Compound, Symmetry, Method, Energy of formation [eV/atom]
KZn4(BO3)3, P2/c, r2SCAN+D4, -2.15